Calculated properties

Compound	Case	Functional	Remark	Result
near-interfacial H_i defect in an a-HfO2/a-Al2O3 stack	1.9 Å into the amorphous Al2O3 from interface 1, bonded to 1 O at charge +1, bonded to 2 Al at charge -1	HSE06 hybrid DFT	one site in one model; one charge is only metastable; the H stays a proton, with its electrons on the stack's own atoms; this method missed its lab check	defect level (+1/0) above EV of a-HfO2 5.46 eV; energy from the +1/0 transition level up to the amorphous HfO2 CBM 0.10 eV; defect level (+1/0) above EV of a-Al2O3 5.54 eV; energy from the +1/0 transition level up to the amorphous Al2O3 CBM -0.10 eV
O vacancy with added NH near the a-HfO2/a-SiO2 interface	1.2 Å into the amorphous HfO2 from interface 1	r2SCAN meta-GGA	one site in one model; a metastable level in HSE06; its depth differs with its charge; the same calculation in HSE06 missed its lab check	defect level (+1/0) above EV of a-HfO2 0.34 eV